Ba3AlO4F [I4/mcm, No. 140] was studied in SevenNet-0+D3(BJ) (machine-learned potential), where its bulk modulus equals 82 GPa. Within DFT (PBEsol), Sr3NF3 [Pm-3m, No. 221] is found to have a bulk modulus of 65 GPa. Within PET-OMat-S (machine-learned potential), HgGeSb2 [R-3m, No. 166] is found to have a bulk modulus of 54 GPa. Within DFT (PBEsol), Lu2S2Te [P-3m1, No. 164] is found to have a bulk modulus of 70 GPa. InAl2GaPSb3 [Cm] was studied in PET-OMat-S (machine-learned potential), where its bulk modulus equals 50 GPa. Mg2Cd4SeS3Te2 [P1, No. 1] was studied in r2SCAN meta-GGA, where its bulk modulus equals 50 GPa. Within PET-OMat-S (machine-learned potential), Al2NP [R3m, No. 160] is found to have a bulk modulus of 109 GPa. Ni5Ge [Cmmm, No. 65] was studied in MACE-MPA-0 (machine-learned potential), where its bulk modulus equals 191 GPa. Within DFT (PBEsol), CaHfN2 [P4/nmm, No. 129] is found to have a bulk modulus of 126 GPa. Within PET-OMat-S (machine-learned potential), Cs2LiScCl6 [P-3m1, No. 164] is found to have a bulk modulus of 12 GPa. Ca4SeS2Te [Pmmm, No. 47] was studied in DFT (PBEsol), where its bulk modulus equals 52 GPa. BaSnAs [P21/m] was studied in DFT (PBEsol) (remark: doubtful: it relaxed to a cell whose proportions differ from the given one's by over 8%), where its bulk modulus equals 36 GPa.